First-principles data

According to r2SCAN+rVV10, In$_5$P$_3$Te$_3$ in Pmm2, no. 25 has a C$_{11}$ of 88.2 GPa, a C$_{12}$ of 17.6 GPa, a C$_{13}$ of 35.6 GPa, a C$_{22}$ of 82.0 GPa, a C$_{23}$ of 35.3 GPa and a C$_{33}$ of 67.1 GPa.
At the r2SCAN shifted to the HSE06 gap + SOC level, K$_2$U$_3$O$_{14}$Te$_2$ in P$\bar{1}$, no. 2 shows an optical absorption edge at 1 μm⁻¹ (direct transitions only) of 3.71 eV, a calculated absorption onset energy minus bandgap of 0.19 eV, an optical absorption edge at 10 μm⁻¹ (direct transitions only) of 4.21 eV, a direct-transition absorption coefficient α(589 nm) of 0.00 per μm and a theoretical maximum power conversion efficiency of a 0.5 μm thick solar cell from direct absorption of 0.6 %.
According to r²SCAN, Pu$_2$O$_9$P$_2$ in Cmce, no. 64 has a volume magnetization μ$_{0M}$ of 0.47 T.
According to r²SCAN, Y2RuGe in Amm2 has a real part ε$_1$ of the complex permittivity for 633 nm light of -3.9 and an absorptive part ε$_2$ of the complex permittivity for 633 nm light of 23.
At the r²SCAN level, MgB$_{12}$C$_2$ in C2/c, no. 15 shows a bandgap pressure coefficient α$_P$ of 1.1 meV/GPa, a calculated ∂E$_g$/∂(ln V) of -0.27 eV, a calculated derivative of the smallest direct gap with respect to ln V of -0.40 eV and a bulk modulus of 236 GPa.
According to r²SCAN, AgAsSe in P2$_1$, no. 4 has a R at λ = 450 nm of 42 %, a R at λ = 550 nm of 37 %, a R at λ = 633 nm of 37 % and a R at λ = 650 nm of 36 %.
At the r²SCAN level, the Mn-Fe-Ru-Ga compound MnFeRuGa in Cm, no. 8 shows a bulk elastic modulus of 163 GPa.
According to r²SCAN, Y3CuAl3Sn2 in P-62m has a R at λ = 450 nm of 52 %, a R at λ = 550 nm of 53 %, a R at λ = 633 nm of 56 % and a R at λ = 650 nm of 56 %.